Computed values

Task: estimate the OFR2 result for the point defect P(N) (site 2 of 3) in Nb3CN2 (P-6m2, hexagonal) (1 of 16 replaced).
Answer: DOS near EF (about ±0.4 eV) 0.428 states/eV per atom

Task: estimate the DFT-LDA result for the (100) surface of Zr5FePt2 (Pbam) (3.6 Å film).
Answer: vacuum work function 2.6 eV

Task: estimate the DFT (PBEsol) result for the (10-10) MgLaAu2Zn2 surface (P-3m1, trigonal) (slab thickness = 3.9 Å).
Answer: surface energy σ 1.3 J/m2

Task: estimate the AM05 result for Mo2V3Co (R-3m, rhombohedral).
Answer: formation energy per atom 0.0 eV/atom

Task: estimate the r2SCAN+rVV10 result for Sb substituting for Se (site 2 of 3) in a sheet of CuNb2Se6 (1 in 18).
Answer: DOS near EF (about ±0.4 eV) 0.380 states/eV per atom

Q: What does r2SCAN+SOC give for the (11-20) surface of LiBaInCl6 (P312) (6.6 Å film)?
A: The electron affinity (EA) is 3.8 eV.

Task: estimate the mBEEF result for the (010) Nb5Cr surface (Cmmm, orthorhombic) (slab thickness = 13.4 Å).
Answer: DOS near EF (about ±0.2 eV) 1.132 states/eV per atom

Task: estimate the HISS result for the point defect V(Se) (q = 0) (site 1 of 3) in a sheet of ordered Hf0.75Ti0.25S1.25Se0.75 (calculated in a cell of 36 atoms).
Answer: highest spin magnetic moment among all atomic sites 0.810 μB